Calculated properties

crystal; space group; case; theory; remark; result
V_OH defect (one H inside an O vacancy) in a-In-Ga-Zn-O with In:Ga:Zn = 1:2:1; -; EF − E_CBM = 0, vs. ½O2 and ½H2; HSE06; "a learned potential made the glass; not checked against measurements; some of its traps are shallow in r2SCAN, and may ionise in a larger cell"; standard deviation over sites of the formation energy (charge -1) 0.53 eV
the aqueous cleavage of the Si-N bond of Si(CH2SiH3)(OH)2-NHSiH3 (a cluster model of SiCN) by water (helped by H3PO4); -; 3 further explicit waters, etchant at 1 mol/L, associative path; PBE0-D3(BJ)/SMD//B3LYP-D4; "this method missed its lab check; the change with temperature is unreliable; ωB97M-V's Si-N barriers are far below those from measured etch rates"; "log10 of the Eyring rate per bond in s⁻¹ (80 °C, 1 mol/L of etchant) 4.6; log10 of the Eyring rate per bond in s⁻¹ (160 °C, 1 mol/L of etchant) 4.2"
amorphous oxide with a metal composition of In:Ga:Zn = 1:3:2; -; "In atom (neighbours O at 2.08, 2.13 and 2.13 Å; nearest metal Ga at 3.01 Å; 1.65 Å from the defect) with the most spin in its sphere at an O vacancy (charge +1; the missing O was bonded to 2 In, 1 Ga and 1 Zn; nearest metals In at 1.7 Å, Ga at 1.8 Å, Zn at 2.6 Å, In at 2.6 Å and Ga at 3.7 Å)"; r2SCAN; "a learned potential made the glass; this form is never the stable one in HSE06"; "net s spin on the atom (in its PAW sphere) 0.097 electrons; net p spin on the atom (in its PAW sphere) 0.087 electrons; net d spin on the atom (in its PAW sphere) 0.008 electrons"
TiC; Fm-3m; platinum hopping between interstitial positions; RPBE on r²SCAN geometries; not checked against measurements; "migration barrier (in all three dimensions) 2.90 eV; solution energy at the highest saddle (against bulk Pt) 9.41 eV; energy of the true interstitial above the lowest form, where it takes a host atom's site 2.76 eV; migration barrier as a true interstitial, never resting on a host atom's site 0.57 eV"
Si(111), with one Cl on each top Si atom; -; "etch step Cl(g) → Cl (on the site's own Si), with the surface's Si-Si and Si-Si (the named bond) parted (the first reaction of Cl• near the Si-Si back bond of (*Si)2SiCl2; once the site has reacted with 1 Cl2), 1.15 nm² cell"; r²SCAN+rVV10; "an adsorbed atom starts beneath the surface; includes the strain of a crowded layer; without the halogen atom's spin-orbit coupling"; "zero-point correction to the transition-state energy (relative to the separated reactants) 0.00 eV; zero-point correction to the adsorption energy before reaction 0.01 eV"
(-111) surface of β-ZrF4; -; ligand transfer F* + Hacac → acac* + HF, which hands acac to a top Zr atom (originally bonded to 6 F), simulation cell with a 1.80 nm² cross-section parallel to the surface; transition-state theory on ωB97M-V//r²SCAN+rVV10; "r2SCAN+rVV10 missed its lab check on barriers; a higher saddle may lie on the way; the barrier may be largely the molecule's release from another site; the products lie above the transition state"; "log10 of the rate constant of crossing the barrier in s⁻¹ (from the adsorbed state, 150 °C) 0.6; log10 of the rate constant of crossing the barrier in s⁻¹ (from the adsorbed state, 250 °C) 2.8; log10 of the rate constant of crossing the barrier in s⁻¹ (from the adsorbed state, 350 °C) 4.3"
amorphous InGaZnO4 of low density (4.75 g/cm³); -; "H atom (neighbours Zn at 1.74 Å (which has 3 O); nearest O at 2.33 and 2.54 Å) with the most spin in its sphere at interstitial H (charge 0; as H on metal; nearest metals Zn at 1.7 Å, In at 2.6 Å, In at 2.8 Å, In at 3.0 Å and Ga at 3.2 Å)"; r2SCAN; "a learned potential made the glass; the structure isn't a minimum in HSE06; this form is never the stable one in HSE06"; net s spin on the atom (in its PAW sphere) 0.262 electrons
(101)-oriented alpha-cristobalite SiO2 with 4.9 Q3 Si-OH surface sites per nm²; -; band of the O-H stretch of OH bonded to Si (3 modes per cell) at the reacting site before the step O-H* + Si(nPr)(OMe)3 → O-Si(nPr)(OMe)2* + MeOH, cell covering 1.6 square nanometres; PBEsol; not checked against measurements; infrared intensity (per cell, field normal to the surface) 3.6 km/mol
gas-phase conversion of GaF3 to Ga(CH3O)F2 via protonolysis by CH3OH with release of HF; -; -; collision-limit rate theory on CCSD(T)//ωB97X-D3(BJ); "the same calculation in ωB97M-V missed its lab check on rates; no saddle was found, and the real rate may be far lower; the pair may be trapped as a complex"; "log10 of an upper bound on the rate constant in cm³ molecule⁻¹ s⁻¹ (100 °C, high-pressure limit) -11.1; log10 of an upper bound on the rate constant in cm³ molecule⁻¹ s⁻¹ (200 °C, high-pressure limit) -10.7; log10 of an upper bound on the rate constant in cm³ molecule⁻¹ s⁻¹ (300 °C, high-pressure limit) -10.4; log10 of an upper bound on the rate constant in cm³ molecule⁻¹ s⁻¹ (400 °C, high-pressure limit) -10.3"
polar orthorhombic Hf0.5Zr0.5O2 whose cation sites are 6.25% Gd and 3.12% Ce, with 1.56% of the O sites vacant to compensate; -; no applied stress, Zr15Hf14Gd2CeO63 quasirandom supercell (one configuration), homogeneous reversal via polar-spacer layer interchange; r²SCAN+rVV10; "this method missed its lab check; real films switch at far lower fields"; "intrinsic coercive field from the path's steepest slope (forward) 10.1 MV/cm; intrinsic coercive field from the path's steepest slope (backward) 6.8 MV/cm"
a shorted capacitor of polar (Pca21) Hf0.5Zr0.5O2 (001) between Mo(110) electrodes; -; 8 cation planes thick, ordered alloy, bcc Mo strained to fit the film, abrupt single-domain model, polarization counted from cubic fluorite, with Y in place of all the outermost cations and 1/2 O removed for each outermost cation at its top interface, polarized away from the top interface; HSE06 band edges on the r²SCAN+rVV10 line-up; this method missed its lab check; "electron barrier (interface that the polarization points away from) 3.48 eV; electron barrier (interface that the polarization points toward) 1.77 eV; hole barrier (interface that the polarization points away from) 2.26 eV; hole barrier (interface that the polarization points toward) 3.96 eV"
aqueous [Cu(CH4N2S)(H2O)5]²⁺; -; "octahedral, doublet, ligand bound by 1 S; ligand, in any protonation state: thiourea"; ωB97M-V/SMD//B3LYP-D4 with 12 explicit outer waters; -; total intrinsic atomic orbital charge on the outer waters 0.53 e
gas-phase reaction MoCpEt(CO)3 + SiH4 → MoCpH(CO)3 + SiH3Et; -; -; ωB97M(2)//PBE0-D3(BJ); not checked against measurements; reaction enthalpy at 298 K -69.1 kJ/mol
gas-phase reaction Ga(vinyl)3 → GaH(vinyl)2 + C2H2; -; -; PBE0-D3(BJ); not checked against measurements; "activation enthalpy at 298 K (one step) 221.7 kJ/mol; activation entropy at 298 K and 1 bar (one step) 9 J/(mol K)"
amorphous WO3 with an OH density of 4.1 nm⁻², as a model of native W oxide; -; "reaction O-H* + Ru(EtCp)2 → O-Ru(EtCp)* + EtCpH (Ru(EtCp)2 = bis(ethylcyclopentadienyl)ruthenium) at a full inhibitor layer of trimethoxy(propyl)silane (bound by Si(nPr)(OMe)3 + H* → SiC5H13O2* + CH4O; 2.0 per nm²), cell footprint 1.46 nm²"; r²SCAN+rVV10; "not checked against measurements; a surface atom is drawn up, over an unknown barrier; one patch of a glass that a learned potential made"; "reaction energy (from the separated reactants to the adsorbed products) 2.38 eV; reaction energy (from the separated reactants to the separated products) 2.56 eV"
the Σ79 (11 1 6)[11-2] symmetric tilt grain boundary in bcc W; -; -; PBEsol; the same calculation in r2SCAN missed its lab check; grain boundary energy 2.910 J/m²